DFT results

r²SCAN+rVV10 predicts that the reaction MoF6 → MoF5* + F* at a full inhibitor layer of acetic acid (bound by AcOH → C2H3O2* + ½ H2; 7.4 per nm²) on bare W(110) (1.48 nm² cell) (remark: the inhibitors move aside, over an unknown barrier) has a reacting Mo–F bond distance at the saddle point of 1.97 Å and a reacting F–W bond distance at the saddle point of 2.84 Å. ωB97M-V without VV10//ωB97X-D3(BJ) predicts that gaseous AlCl3(OH2) (name: aquatrichloroaluminium) has a net dipole moment of 5.12 D. ωB97M-V/SMD//B3LYP-D4 with 12 explicit outer waters gives the aqueous-phase deprotonation [CeF(H₂O)₇]³⁺ → [CeF(OH)(H₂O)₆]²⁺ + H⁺ (remark: this method missed its lab check; the method's mean absolute error on like measurements is 1.6 log units) an acid dissociation exponent at 25 °C of 1.1 and a Δ_rG° at 25 °C of 6.5 kJ/mol. LAK predicts that LuNiAl [P6̄2m, hexagonal] (r2SCAN lattice parameters and atomic positions) has a ρ₀λ product along a (constant mean free path approximation) of 16.8 ×10⁻¹⁶ Ω m², a resistivity–mean free path product for transport along c, constant-λ approximation of 7.14 ×10⁻¹⁶ Ω m² and a ρ×λ figure of merit (constant mean free path, from the isotropic average of the conductivity tensor) of 11.6 ×10⁻¹⁶ Ω m². DFT-r2SCAN gives Ti impurity at the (101̄1) symmetric tilt boundary with [12̄10] tilt axis in hexagonal close-packed Ru (1 solute atom per 0.66 nm²) (remark: only its sign was checked against measurements) a Rice-Wang change in work of separation per solute atom, solute left in its as-cleaved position (negative if embrittling) of 0.04 eV and a W_sep(segregated) − W_sep(clean), as-cleaved solute position of 0.01 J m-2. r²SCAN on r²SCAN+rVV10 geometries predicts that the reaction Si-O + HF → Si-F + H-O of one molecule with one Si-O bond in amorphous MgSiO3 (at one 1.59 Å bond picked for a low transition state, with the attacked Si bonded to 4 O, and the leaving O to 1 Si and 2 Mg at angles of 90° and 135° to the bond) (remark: the same calculation in r2SCAN+rVV10 missed its lab check on reaction energies; a learned potential made the glass; other bonds change too; the search is unsure in glasses with a metal; the attacked bond doesn't fully break; counted from a lower form of the glass) has a ΔE_r with respect to the isolated gas molecule and the empty glass host (exothermic if < 0) of -0.28 eV. ωB97X-D3(BJ) gives gaseous SiCl3I⁺ (doublet, cation of: trichloroiodosilane) a zero-point vibrational energy (ZPVE) of 0.178 eV, a minimum harmonic frequency ω_min of 63 cm^-1 and a maximum harmonic wavenumber ν̃_max of 708 cm^-1. DFT-HSE06 predicts that Ni_Ge in zinc-blende Ge₀.₅Si₀.₅ (remark: less sure for a partly filled d or f shell; a charge may not be stable; this method missed its lab check) has a (2-/1-) level relative to the valence band maximum of 0.87 eV and a (2-/1-) level's depth below the conduction band minimum of 0.23 eV. DFT-r2SCAN gives an O atom (neighbours Ga at 1.88 Å (which has 3 O), Ga at 1.89 Å (4 O), In at 2.20 Å (5 O); 2.45 Å from the defect) at an O vacancy (charge +1; the missing O was bonded to 2 In and 2 Ga; nearest metals Ga at 1.9 Å, In at 2.1 Å, Ga at 2.5 Å, In at 2.6 Å and Ga at 3.4 Å) in amorphous InGaZnO4 of low density (5.53 g/cm³) (remark: not checked against measurements; a learned potential made the glass; this form is never the stable one in HSE06) an isotropic component of the ¹⁷O hyperfine tensor of -46.1 MHz, a ¹⁷O HFC tensor principal value of least magnitude of -36.8 MHz, an intermediate-magnitude principal component of the oxygen-17 hyperfine interaction of -36.9 MHz and a largest-magnitude principal component of the oxygen-17 hyperfine interaction of -64.6 MHz. DFT-HSE06 gives Heᵢ in 3C-silicon carbide (in the lowest-energy configuration along its migration path) (remark: not checked against measurements) an Ω_rel at q = 0 of 3.8 Å³. one-shot HSE06 on r²SCAN+rVV10 orbitals and geometries predicts that a free-standing Hf₀.₅Zr₀.₅O₂ slab (parent phase: monoclinic P21/c, orientation: (100), cation layers: 6) (Hf planes alternating with Zr planes, NH₃ coverage: 2 per 27 Å² cell on each face) (remark: not checked against measurements) has an E_surf (mean of both faces, relative to the crystal and free NH3 at 0 K) of 0.6 J m-2, a relative energy ΔE taking the bulk m-phase (P21/c) and isolated NH₃ at 0 K as zero of 171.9 meV per cation and an adsorption energy per NH₃ relative to the bare film (negative if favorable) of -0.955 eV. DFT-PBEsol gives the (Cl_S + N_S) complex in tungstenite (tungsten disulfide) [P6₃/mmc, hexagonal] (2H polytype, at the measured lattice, charge 0, C3v symmetry, local vibrational mode: the 2nd highest of 3) a harmonic frequency of 573 cm^-1. r²SCAN-D4//ωB97X-D3(BJ) gives the electron-impact fragmentation of Si₂H₅Cl gas into the cation SiH₃SiHCl⁺ and the atomic anion H⁻ (parent molecule: chlorodisilane) (remark: not checked against measurements) a thermochemical threshold E_th(0 K) of 10.43 eV. transition-state theory on r²SCAN+rVV10 gives MoO2Cl2 adsorbed on a full inhibitor layer of butanethiol (bound by BuSH + OH* → C4H9S* + H2O; 3.1 per nm²), less one molecule per cell, on a-Ta₂O₅ with an OH site density of 4.7 sites/nm² (10 Pa gas pressure, 1.27 nm² cell) (remark: not checked against measurements; one patch of a glass that a learned potential made; the slab has a lower form; with estimated vibrations) a log10 of the fractional coverage of physisorbed or chemisorbed intact molecules in equilibrium with the gas at 400 °C, not counting reactions of -6.0. ωB97X-D3(BJ) gives gaseous Mo(NH3) (name: amminemolybdenum) (remark: a ground state's spin is unsure) a Mo partial atomic charge (Hirshfeld) of -0.17 e, a net Hirshfeld charge on coordinated NH₃ of 0.17 e, a Mo Hirshfeld spin population of 5.85 and a NH3 Hirshfeld spin population of 0.15. RPBE predicts that Ag_Al in theta-copper dialuminide [I4/mcm, tetragonal] (remark: not checked against measurements) has a relaxation volume ΔV_rel of 2.4 Å³, a biaxial strain coefficient of the formation energy, (001) plane, tensile strain positive of -52 meV/% and a strain derivative of the defect formation energy under uniaxial tension along [100] of -17 meV/%.